At the DFT-PBEsol level, ScTlSe2O8 (space group P-3m1) shows an energy of formation of -1.37 eV/atom. According to PET-OMat-S (machine-learned potential), Tl2CdTe2 (space group P2_1/m, no. 11) has an energy of formation of -0.27 eV/atom. At the DFT-PBEsol level, Cu2CdGeS2Te2 (space group Ama2) shows an energy of formation of -0.21 eV/atom. According to BLYP, ZnMoN2 (space group P6_3mc, no. 186) has an energy of formation of -0.54 eV/atom. At the DFT (r2SCAN) level, RaSrCaFeO6 (space group F-43m, no. 216) shows an energy of formation of -2.32 eV/atom. At the MACE-MPA-0 (machine-learned potential) level, Ti3AlN (space group Pm-3m, no. 221) shows an energy of formation of -1.03 eV/atom. According to DFT-PBEsol, Pt7Pd2 (space group P-62m) has an energy of formation of 0.09 eV/atom. According to DFT (r2SCAN), CdGaPSe (space group R3m, no. 160) has an energy of formation of -0.55 eV/atom. According to r2SCAN+D3(BJ), NbMo2S3Se3 (space group Cm) has an energy of formation of -0.98 eV/atom. According to DFT-PBEsol, Ni7Ag (space group Fm-3m, no. 225) has an energy of formation of 0.15 eV/atom. At the DFT-PBEsol level, HfFeAl5 (space group P4/mmm) shows an energy of formation of -0.38 eV/atom. At the rev-vdW-DF2 level, Au2B2S2TeSe (space group C2, no. 5) shows an energy of formation of -0.03 eV/atom. According to DFT-PBEsol, Hf3RhFe2Al3 (space group P-62m, no. 189) has an energy of formation of -0.55 eV/atom. At the MS-B86bl level, SbGa3N2P2 (space group P3m1, no. 156) (remark: doubtful: it includes the strain energy of another functional's geometry) shows an energy of formation of 0.13 eV/atom. According to DFT-PBEsol, MnCo5P (space group P4/mmm, no. 123) has an energy of formation of -0.20 eV/atom. At the DFT (r2SCAN) level, NbRh6Ga (space group P4/mmm) shows an energy of formation of -0.47 eV/atom. At the hybrid DFT (HSE06) level, MgPd2Zn (space group Fm-3m) shows an energy of formation of -0.80 eV/atom. At the PET-OMat-S (machine-learned potential) level, Hf3Ni4Ge4 (space group Immm, no. 71) shows an energy of formation of -0.65 eV/atom. At the MACE-MPA-0 (machine-learned potential) level, Cr2PtB2 (space group Immm, no. 71) (remark: not the ground state) shows an energy of formation of -0.21 eV/atom. At the DFT (r2SCAN) level, Ta2MoCo8Ni (space group P3m1, no. 156) shows an energy of formation of -0.02 eV/atom. At the DFT (r2SCAN) level, TiAg3 (space group Fm-3m) shows an energy of formation of 0.13 eV/atom. According to DFT (r2SCAN), Ru6In5Sn (space group Cmmm, no. 65) has an energy of formation of -0.02 eV/atom. According to DFT-PBEsol, BaSrCa2Zn4Ge4 (space group C2/m, no. 12) has an energy of formation of -0.54 eV/atom. According to HSE06+D3(BJ), HfSe2 (space group Pnma, no. 62) has an energy of formation of -1.39 eV/atom.